With DD-PBE0 on HSE06 geometries, we obtain for C on Al's site next to a vacancy of Al in alpha-Al2O3 in R-3c (charge +1, spin 3/2, about C1 symmetry, nucleus: O with 4 Al at 1.86 to 2.04 Å, 9.98 Å from the atom with the most spin) (remark: a state with opposed spins is lower; the ground state is unsure) an isotropic part of the ¹⁷O hyperfine tensor of -10.2 MHz, an anisotropic ¹⁷O hyperfine coupling constant b (A∥ = a + 2b) of -7.32 MHz, an oxygen-17 quadrupole coupling constant (QCC) of 3.14 MHz and a N↑ − N↓ in the atom's Voronoi cell of 0.123 electrons.
With HSE06 hybrid DFT, we obtain for Lu on Hf's site next to Zr on Hf's site in monoclinic HfO2 in P21/c (charge 0, spin 1/2, about C1 symmetry, nucleus: O with 2 Hf at 2.00 to 2.09 Å and 1 Lu at 2.14 Å, 2.86 Å from the atom with the most spin) an isotropic part of the ¹⁷O hyperfine tensor of -4.42 MHz, an anisotropic ¹⁷O hyperfine coupling constant b (A∥ = a + 2b) of -4.29 MHz, an oxygen-17 quadrupole coupling constant (QCC) of 1.03 MHz, a quadrupole asymmetry parameter of 0.20, a N↑ − N↓ in the atom's Voronoi cell of 0.023 electrons and a local s-channel spin population (PAW-sphere projection) of 0.001 electrons.
Calculations on the point defect Co_Hf in zircon-type HfO₄Si (charge 0, spin 5/2, about Cs symmetry, nucleus: O with 1 Si at 1.66 Å and 1 Hf at 2.15 Å, 2.78 Å from the atom with the most spin) with DD-PBE0 on HSE06 geometries yield an isotropic part of the ¹⁷O hyperfine tensor of -10.0 MHz, an anisotropic ¹⁷O hyperfine coupling constant b (A∥ = a + 2b) of -24.0 MHz, an oxygen-17 quadrupole coupling constant (QCC) of -13.2 MHz and a N↑ − N↓ in the atom's Voronoi cell of 0.755 electrons.
Calculations on the (W_Hf–Al_Zr) defect complex in ordered Hf₀.₅Zr₀.₅O₂ in Pc (polar orthorhombic phase, Hf and Zr in alternate (001) planes, charge -3, spin 1, about C1 symmetry, nucleus: O with 1 Hf at 2.03 Å, 1 Zr at 2.08 Å and 1 W at 2.10 Å, 2.1 Å from the atom with the most spin) with r2SCAN on HSE06 geometries (remark: in a test radical the isotropic part was over 25% off the all-electron value) yield an isotropic part of the ¹⁷O hyperfine tensor of -1.04 MHz and an anisotropic ¹⁷O hyperfine coupling constant b (A∥ = a + 2b) of 2.05 MHz.
With PBEsol on HSE06 geometries, we obtain for the (Li_Mg–B_Mg) defect complex in MgO (charge -1, spin 1/2, about Cs symmetry, nucleus: O with 6 Mg at 2.04 to 2.12 Å, 4.16 Å from the atom with the most spin, mean of 2 alike) an isotropic part of the ¹⁷O hyperfine tensor of -14.4 MHz, an anisotropic ¹⁷O hyperfine coupling constant b (A∥ = a + 2b) of -0.27 MHz, an oxygen-17 quadrupole coupling constant (QCC) of -0.25 MHz and a N↑ − N↓ in the atom's Voronoi cell of 0.004 electrons.
With PBEsol on HSE06 geometries, we obtain for the (Naᵢ–B_Si) defect complex in alpha-quartz O₂Si (charge +1, spin 1/2, about C1 symmetry, nucleus: O with 1 Si at 1.67 Å and 1 Na at 2.26 Å, with the most spin) (remark: not fully relaxed) an isotropic part of the ¹⁷O hyperfine tensor of -23.3 MHz, an anisotropic ¹⁷O hyperfine coupling constant b (A∥ = a + 2b) of -111 MHz, an oxygen-17 quadrupole coupling constant (QCC) of -12.3 MHz and a N↑ − N↓ in the atom's Voronoi cell of 0.759 electrons.
With HSE06 hybrid DFT, we obtain for the (Zn_In–Ge_In) defect complex in c-In₂O₃ (charge +1, spin 1/2, on the In site with 6 O at a mean 2.18 Å and the In site with 6 O at a mean 2.19 Å, about C1 symmetry, nucleus: O with 1 Zn at 2.19 Å and 3 In at 2.26 to 2.43 Å, with the most spin) (remark: a lower, rearranged state exists) an isotropic part of the ¹⁷O hyperfine tensor of -48.4 MHz, an anisotropic ¹⁷O hyperfine coupling constant b (A∥ = a + 2b) of -102 MHz, an oxygen-17 quadrupole coupling constant (QCC) of -12.1 MHz, a quadrupole asymmetry parameter of 0.09, a N↑ − N↓ in the atom's Voronoi cell of 0.672 electrons and a local s-channel spin population (PAW-sphere projection) of 0.011 electrons.
Calculations on the point defect Ni_Ti in rutile O₂Ti (charge +1, spin 1/2, about C1 symmetry, nucleus: O with 1 Ni at 1.88 Å and 2 Ti at 1.90 to 2.07 Å, 2.62 Å from the atom with the most spin) with HSE06 hybrid DFT (remark: this charge is never the stable one; the ground state is unsure) yield an isotropic part of the ¹⁷O hyperfine tensor of -5.74 MHz, an anisotropic ¹⁷O hyperfine coupling constant b (A∥ = a + 2b) of -4.60 MHz, an oxygen-17 quadrupole coupling constant (QCC) of -7.29 MHz, a quadrupole asymmetry parameter of 0.33, a N↑ − N↓ in the atom's Voronoi cell of 0.022 electrons and a local s-channel spin population (PAW-sphere projection) of 0.001 electrons.